Computed values

Formula	Space group	Case	Method	Remark	Result
monoclinic ordered Zr$_{0.5}$Ti$_{0.5}$AsTe$_{0.75}$Se$_{0.25}$	C2	-	GGA-PBEsol	-	V/N 20 A^3/atom
rhombohedral Pd$_3$AuSn$_6$	R-3m	(11-20) facet, film 4.4 angstroms in thickness	GGA-PBEsol	-	density of states within about 0.2 eV of the Fermi energy 0.523 states/eV per atom
orthorhombic In$_2$SnTeO$_8$	Cmmm	bismuth at the tin position, 1/4 substitution	r²SCAN	-	ΔE$_{sub}$ 2.9 eV
Y2Se2Te	Immm	(010) surface, 8.4 Å film	WC	-	E$_{vac}$ − E$_{VBM}$ 5.3 eV
orthorhombic Ir$_6$Zn$_5$Ge	Cmmm	(010) facet, film 6.4 angstroms in thickness	PET-MAD-S 1.6 (machine-learned potential)	-	surface energy σ 1.9 J/m2
YbAl2Ge2	P-3m1	(0001) surface, 6.7 Å film	r²SCAN	4f levels left out	E$_{vac}$ − E$_{CBM}$ 3.9 eV
Ba2Zr6O13	C2/m	neutral Ba vacancy, 42-atom cell	vdW-DF2	-	density of states within about 0.4 eV of the Fermi energy 0.134 states/eV per atom
Pt4Al5In	Cm	-	PET-OMat-S (machine-learned potential)	-	V/N 17 A^3/atom
orthorhombic Fe$_5$B$_2$Si	Fmmm	aluminum at the silicon position, 1/4 substitution	GGA-PBEsol	-	density of states within about 0.4 eV of the Fermi energy 0.902 states/eV per atom; spin polarization around the Fermi energy -40.54 %; net μ$_{spin}$ per cell 31.24 Bohr magnetons; largest single-site spin moment (m$_{max}$) 1.895 Bohr magnetons
tetragonal Sr$_2$IrCu$_3$Ga$_4$	P-4m2	-	GGA-PBEsol	-	density of states within about 0.4 eV of the Fermi energy 0.481 states/eV per atom
triclinic ordered Cd$_{0.75}$Zn$_{0.125}$Hg$_{0.125}$S$_{0.75}$Te$_{0.25}$	P1	-	HSE	-	mean Hg–neighbor distance (4 nearest neighbors) 2.652 Å
monoclinic Cs$_2$CaCd$_2$O$_4$	C2/m	neutral calcium antisite on the cadmium site, 27-atom supercell	HSE	-	calculated largest eigenvalue gap in the neighborhood of the Fermi level 2.833 eV; calculated occupied-unoccupied gap 2.833 eV